Calculated properties

Task: estimate the DFT (r2SCAN) result for a substitutional Sn impurity at the Ta site (SnTa) in rock salt tantalum monocarbide (space group Fm-3m, No. 225) (remark: not checked against measurements).
Answer: diagonal component of the isotropic elastic dipole tensor, P11 = P22 = P33 (positive for lattice expansion) 8.9 eV

Q: What does binary-encounter-Bethe (BEB) theory on Hartree-Fock orbitals with an ωB97M-V threshold give for gaseous GaHMeCl (name: chlorohydrido(methyl)gallium) (remark: not checked against measurements)?
A: The maximum total EI cross section is 9.39 Å² and the electron energy at the ionization cross section maximum is 72 eV.

Task: estimate the r²SCAN+rVV10 result for a surface Mo atom (bonded to 10 Mo, and to C of the adsorbate; 0.1 Å above the adsorbate-free surface's top heavy atom; one of 2 alike) beside intact adsorbed 3-hexyne on Mo(110) (clean surface) (adsorbed at a surface density of 0.89 × 10¹⁴ per cm²).
Answer: minimum bond distance r_min(Mo–Mo) 2.71 angstrom, largest bonded Mo–Mo distance 3.15 angstrom and Mo–C(ads) bond length 2.14 angstrom

Task: estimate the PBEsol ΔSCF on r²SCAN+rVV10 geometries result for a Sn atom (bonded to 4 O, and to 2 O of the surface) of intact adsorbed Sn(OMe)4 on (101) face of alpha-cristobalite SiO2 carrying 4.9 hydroxyls per square nanometre as single silanols (adsorbed at a surface density of 0.61 × 10¹⁴ per cm²) (remark: not checked against measurements).
Answer: core-level Sn 3d5/2 binding-energy shift (relative to Sn bonded to 4 O in gaseous Sn(OMe)4) -0.26 eV

Task: estimate the ωB97X-D3(BJ) result for gaseous NbCl5(AsH3)⁻ (doublet, anion of: (arsine)pentachloroniobium).
Answer: highest Hirshfeld-partitioned spin population at a single Cl center 0.07 and Hirshfeld spin population on the arsine ligand 0.03

Q: What does RPBE give for Zr at the coincidence interface of Cu(111) with Ta-terminated trigonal Ta2N(0001) (one solute atom per 0.72 nm², matched at 13:9 surface cells, rotated by 13.9°, Ta2N strained by -1.2% and -1.2%) (remark: not checked against measurements; an idealized interface, with no sites tried inside the Ta2N)?
A: The E_seg at the most favorable segregation site, relative to a substitutional site in bulk Cu (negative if bound) is -0.42 eV.

Q: What does RPBE-D3//r²SCAN+rVV10 give for SiH2Cl2 on the unhydroxylated, clean rutile SnO2(110) slab (coverage 0.78 × 10¹⁴ cm⁻², molecular state) (remark: not checked against measurements; depends on the slab's thickness; at best metastable, as a reacted form is lower in r2SCAN+rVV10)?
A: The binding energy to the surface (negative if bound) is -0.73 eV.

Q: What does LAK ΔSCF on r²SCAN geometries give for the metal atom (of those within 4 Å) whose 1s level changes most at an O vacancy (charge +2) in InGaZnO4 (amorphous, quench rate = 3 K/ps) (remark: not checked against measurements; a learned potential made the glass; without the cell's charged background, about 0.2 eV higher per unit of positive charge; some sites include a lasting rearrangement of the glass)?
A: The average In 3d binding energy shift for 11 sites occupied by In, with respect to the In average in the defect-free film is 0.31 eV, the minimum In 3d core-level shift (CLS) across 11 In sites, referenced to the mean In binding energy in the defect-free film is -0.01 eV, the In 3d BE shift vs. the defect-free film's In mean (highest of 11 sites occupied by In) is 0.96 eV, the mean In 3d core-level binding-energy shift over the 3 sites bonded to 4 O (relative to the In mean in the defect-free film) is 0.50 eV, the mean In 3d core-level binding-energy shift over the 6 sites bonded to 5 O (relative to the In mean in the defect-free film) is 0.21 eV and the average Zn 2p binding energy shift for 11 sites occupied by Zn, with respect to the Zn average in the defect-free film is 0.74 eV.